Simulation summary

[PBEsol ΔSCF on r²SCAN+rVV10 geometries] Mo(110) surface with a 1/2 ML (2×1) oxygen overlayer in threefold sites, surface Mo atom (bonded to O and 10 Mo, and to C of the adsorbate; 1.0 Å below the adsorbate-free surface's top heavy atom) beside intact adsorbed W(CO)6, surface coverage 0.89 nm⁻² (remark: its lab check passed, but had no case like this; at best metastable, as a reacted form is lower): core-level Mo 3d5/2 binding energy (from the Fermi level, calibrated to one measured line) = 227.96 eV, core-level Mo 3d5/2 binding-energy shift (relative to the substrate's own line) = 0.06 eV
[LAK ΔSCF on r²SCAN geometries] Mo(110)/a-SiO2/Mo(110) MIM structure with 1.8 added oxygen atoms per nm², Mo atom (bonded to 1 O at 2.16 Å and 8 Mo at 2.56 to 3.14 Å; in the electrode's outer plane) in a stack (remark: atoms' shifts narrowly missed their lab check; one small model of the interface; the stack has a lower, rebuilt form): core-level Mo 3d5/2 binding energy (from the Fermi level, calibrated to one measured line) = 227.93 eV, core-level Mo 3d binding-energy shift (relative to the mean line inside the electrode) = -0.19 eV